DFT results

Crystal & Symmetry & System & Method & Remark & Result & observed \\
\hline
SiSe4 & Iba2, #45 & - & r²SCAN+rVV10 & - & magnetic moment 0.0 μB per atom & - \\
ZrPt4Al & I4/mmm & - & DFT (r2SCAN) & - & crystal density 15.95 g cm⁻³; decomposition energy (negative if stable) 11 meV per atom; energy of cohesion 6.42 eV/atom; density of states at the Fermi energy 0.11 per eV per atom & - \\
Cu2LiO2 & Pnma, #62 & - & r²SCAN+U & - & crystal density 5.50 g cm⁻³; decomposition energy (negative if stable) -20 meV per atom & - \\
PtPd4Zr & Cmmm, #65 & - & DFT (r2SCAN) & - & mean atomic volume 16 A^3/atom & - \\
V2SrO5 & C2/c, #15 & - & r²SCAN+U & - & energy of the lowest non-altermagnetic order relative to the lowest altermagnetic order -0.6 meV per magnetic atom & - \\
TiInMn2Te5 & P3, #143 & - & r²SCAN+rVV10 & - & magnetic moment 0.0 μB per atom & - \\
La3O4 & R-3m, #166 & - & DFT (r2SCAN) & - & mean atomic volume 17 A^3/atom & - \\
IrFeSi & Pnma, #62 & - & DFT (r2SCAN) & - & magnetic moment 1.0 μB per atom & - \\
Mo9Ge & C2/m, #12 & - & DFT (r2SCAN) & - & mean atomic volume 15 A^3/atom & - \\
Bi2SiTe5 & R-3m, #166 & - & r²SCAN+rVV10 & - & mean atomic volume 31 A^3/atom & - \\
ordered CaMg0.5Zn0.5AsCl & R3m, #160 & - & a photovoltaic cell's simulation (drift-diffusion, with HSE06's gap and AMSET on r²SCAN's bands) & - & PCE under a 450 nm laser 51.0 %; fill factor (FF) under a 450 nm laser 87 %; short-circuit current per unit incident power under 450 nm laser illumination 358 mA/W; open-circuit voltage under 450 nm laser illumination 1.64 V & - \\
Ga4FeNaO8 & Pm, #6 & - & r²SCAN+U & - & E_form -2.1 eV/atom & - \\
MgFeAg2 & P4/nmm & - & DFT (r2SCAN) & - & crystal density 7.54 g cm⁻³; decomposition energy (negative if stable) 93 meV per atom; energy of cohesion 3.05 eV/atom; density of states at the Fermi energy 0.41 per eV per atom & - \\
WRuO4N & C2/m, #12 & - & r²SCAN+rVV10 & - & E_form -1.5 eV/atom & - \\
Ga8Si & P21/c, #14 & - & DFT (r2SCAN) & - & magnetic moment 0.0 μB per atom & - \\
Th3Ir2Ga2 & Immm & - & r²SCANh & - & mean atomic volume 23 A^3/atom & - \\
Cu5Ir3 & R-3m, #166 & - & DFT (r2SCAN) & the magnetic order is undecided & largest local moment 0.32 Bohr magnetons; magnetic polarization J 0.00 T; spin polarization ratio at the Fermi energy (absolute value) 0.00 %; energy by which FM order is favored over the best competing order -1.5 meV per magnetic atom & - \\
AlPO4-34 & R-3 & - & DFT (r2SCAN) & - & crystal density 1.48 g cm⁻³; decomposition energy (negative if stable) 22 meV per atom; energy of cohesion 5.89 eV/atom & AlPO4 (berlinite, P3121): density = 2.616 g/cm³ (X-ray cell) \\
Ru3Tc & P63/mmc, #194 & (0001) surface & DFT (r2SCAN) & - & E_surf 2.8 J m⁻² & - \\
Nb5GaSb2 & I4/mcm & - & DFT (r2SCAN) & - & crystal density 8.84 g cm⁻³; decomposition energy (negative if stable) 9 meV per atom; energy of cohesion 5.40 eV/atom; density of states at the Fermi energy 0.45 per eV per atom & - \\
CuSiO3 & P-1, #2 & - & r²SCAN+U & - & shear modulus G 47 GPa; Young's modulus 122 GPa & - \\
V2Rh5Ga2Al & R-3m & - & DFT (r2SCAN) & - & crystal density 9.50 g cm⁻³; decomposition energy (negative if stable) 60 meV per atom; energy of cohesion 5.25 eV/atom; density of states at the Fermi energy 0.63 per eV per atom & - \\
zinc blende CrN & - & - & DFT (r2SCAN) & - & crystal density 5.18 g cm⁻³; decomposition energy (negative if stable) 194 meV per atom; energy of cohesion 4.81 eV/atom; density of states at the Fermi energy 0.31 per eV per atom & CrN (cubic, Fm-3m): density = 6.14 g/cm³ (theoretical density); CrN (rock-salt, Fm-3m): cohesive energy = 5.15 eV per atom \\
Hf3GeC2 & P63/mmc & - & revTPSS & - & mean atomic volume 15 A^3/atom & - \\